DFT (r2SCAN) run on rhombohedral CaSiO3 (calcium metasilicate) (R-3, No. 148), (10-11) slab finished: surface energy = 0.38 J/m2
r2SCAN+U run on trigonal Li2Mn9GeO12 (P3m1, No. 156) finished: net magnetic moment = 0.00 μB/atom
r2SCAN+U run on NaMoO2 (R-3m) finished: density = 5.35 g/cm³
r2SCAN+rVV10 run on monoclinic rhodium vanadium oxide Rh3V2O10 (P21/c, No. 14) finished: density = 6.24 g/cm³, energy above competing phases = 8 meV/atom, cohesive energy = 5.44 eV/atom, states at Fermi level = 0.21 per eV per atom
G0W0@HSE06 with spin-orbit coupling run on hexagonal Ge2Sb2Te5 (P-3m1), start: HSE06 finished: margin of the class by G0W0 = 0.11 eV, inversion energy by G0W0 (negative if inverted) = 0.11 eV
DFT (r2SCAN) run on rhombohedral zirconium boride Zr7B3 (R-3m, No. 166) finished: volume = 17.5 Å³/atom
DFT (r2SCAN) run on Sr3Zn2O5 (Ccce) finished: density = 5.11 g/cm³, cohesive energy = 4.67 eV/atom
r2SCAN+rVV10 run on triclinic Ge5C2F2 (P1, No. 1) finished: net magnetic moment = 0.00 μB/atom
r2SCAN+DMFT at 600 K with a fixed double counting run on rhombohedral lithium niobium selenide Li8NbSe6 (R-3, No. 148), double counting: fixed, bands: r2scan, kelvin: 600 finished: magnetic ions' share of the states at the poorer edge of the gap by DMFT, taken as 0 if there is no gap or a wide band sets it = 0.00 %
DFT (r2SCAN) run on Ba4SnC3 (P21/m) finished: volume = 30.2 Å³/atom
DFT (r2SCAN) run on orthorhombic YFeBC (Pmc21, No. 26) finished: shear modulus = 94 GPa, Young's modulus = 228 GPa
hybrid DFT (HSE06) run on orthorhombic cesium silver antimonide Cs2AgSb (Cmcm, No. 63) finished: theoretical band gap = 1.79 eV
r2SCAN+U run on orthorhombic lutetium manganese oxide Lu2Mn2O5 (Pnnm, No. 58) finished: formation energy = -3.04 eV/atom
DFT (r2SCAN) run on WNi3Cu2 (Amm2) finished: formation energy = 0.08 eV/atom
HSE06 with spin-orbit coupling run on hexagonal lanthanum platinum bismuth antimonide La2PtBiSb (P-6m2, No. 187) finished: band gap by HSE06 with spin-orbit coupling = 0.00 eV, inversion energy by HSE06 (negative if inverted) = -0.35 eV
DFT (r2SCAN) run on orthorhombic LaGaTeO6 (Pna21, No. 33) finished: volume = 12.3 Å³/atom
DFT (r2SCAN) run on Y2WN4 (Pnma), no spin finished: density = 6.43 g/cm³, cohesive energy = 6.56 eV/atom
hybrid DFT (HSE06) run on NaCuVF7 (C2/c) finished: theoretical band gap = 3.61 eV
r2SCAN+rVV10 run on orthorhombic manganese gold antimonide Mn2Au3Sb3 (Imm2, No. 44) finished: net magnetic moment = 1.06 μB/atom
the RPA on formation and cohesion (on r2SCAN's orbitals) run on rhombohedral lithium mercury oxide Li2HgO2 (R-3m, No. 166) finished: formation energy by the RPA = -1.45 eV per atom, cohesive energy by the RPA = 3.08 eV per atom
r2SCAN+rVV10 run on CoGeMoSe6 (P1) finished: density = 5.64 g/cm³, energy above competing phases = 66 meV/atom, cohesive energy = 3.88 eV/atom, states at Fermi level = 0.21 per eV per atom
DFT (r2SCAN) run on hexagonal lithium holmium germanide LiHoGe (P-62m, No. 189), (11-21) slab finished: surface energy = 1.20 J/m2
DFT (r2SCAN) run on orthorhombic intermetallic SrAgAl (Ima2, No. 46) finished: net magnetic moment = 0.00 μB/atom
r2SCAN+rVV10 run on orthorhombic Ga2SiS5 (I222, No. 23) finished: volume = 21.1 Å³/atom